CoV (Pm$\bar{3}$m, cubic) by DFT (r2SCAN) => J$_s$ 0.95 T, spin polarization ratio at the Fermi level 63 %
NiBa$_2$SbO$_6$ (Fm$\bar{3}$m, cubic) by r2SCAN+U => J$_s$ 0.088 T, spin polarization ratio at the Fermi level 97 %
Pu$_3$K$_4$SbTe$_8$ (R$\bar{3}$m, rhombohedral) by r2SCAN+rVV10 => J$_s$ 0.30 T
VPaKO$_5$ (C2/c, monoclinic) by DFT (r2SCAN) => J$_s$ 0.088 T
InV$_3$Sb$_5$ (P6/mmm, hexagonal) by r2SCAN+rVV10 => J$_s$ 0.026 T, spin polarization ratio at the Fermi level 21 %
VKCl$_4$ (I$\bar{4}$, tetragonal) by r2SCAN+U+rVV10 => J$_s$ 0.14 T
CsCdC$_2$O$_6$ (C2/c, monoclinic) by DFT (r2SCAN) => J$_s$ 0.076 T, spin polarization ratio at the Fermi level -100 %
In$_2$MgLa$_3$ (P4/mmm, tetragonal) by DFT (r2SCAN) => J$_s$ 0.022 T, spin polarization ratio at the Fermi level -7 %